According to HSE, Ac2CuO4 [I4/mmm, tetragonal] has an ω of the strongest Raman mode in HSE06 of 445 cm-1, an absolute Raman efficiency of the dominant line above 50 cm⁻¹ at the HSE06 level of 74.5 10⁻⁹ per cm and steradian, a HSE06 Raman efficiency summed over all non-longitudinal modes above 50 cm⁻¹ of 129.1 10⁻⁹ per cm and steradian, an area of the most intense Raman band as a percentage of the total spectral area (HSE06) of 58 % and an ω_max(Γ) in HSE06 without LO-TO splitting of 491 cm-1.
At the HSE level, Mn2HF3 [P2/m, monoclinic] shows an ω of the strongest Raman mode in HSE06 of 1092 cm-1, an absolute Raman efficiency of the dominant line above 50 cm⁻¹ at the HSE06 level of 58.2 10⁻⁹ per cm and steradian, a HSE06 Raman efficiency summed over all non-longitudinal modes above 50 cm⁻¹ of 131.3 10⁻⁹ per cm and steradian, an area of the most intense Raman band as a percentage of the total spectral area (HSE06) of 44 % and an ω_max(Γ) in HSE06 without LO-TO splitting of 1325 cm-1.
At the HSE level, K2NiO2 [I4/mmm, tetragonal] (remark: with a line 70% as strong at 755 cm⁻¹) shows an ω of the strongest Raman mode in HSE06 of 156 cm-1.
According to HSE, Ag2NiSnO4 [P2/m, monoclinic] (remark: with a line 65% as strong at 519 cm⁻¹) has an ω of the strongest Raman mode in HSE06 of 498 cm-1.
At the HSE level, Ca2La(O2)2F3 [Cmcm] shows an ω of the strongest Raman mode in HSE06 of 944 cm-1, an absolute Raman efficiency of the dominant line above 50 cm⁻¹ at the HSE06 level of 37.1 10⁻⁹ per cm and steradian, a HSE06 Raman efficiency summed over all non-longitudinal modes above 50 cm⁻¹ of 129.3 10⁻⁹ per cm and steradian, an area of the most intense Raman band as a percentage of the total spectral area (HSE06) of 29 % and an ω_max(Γ) in HSE06 without LO-TO splitting of 948 cm-1.